First-principles data

Calculations on orthorhombic In3SbP2As2 (space group Amm2) with HSE06 (remark: without LO-TO splitting) yield a top zone-centre optical mode of 298 cm^-1.
Calculations on rhombohedral AlRhF6 (space group R-3) (ε_[1-100] = -1.5%, uniaxial) with vdW-DF-C09 yield a cell volume per atom of 11 Å^3/atom.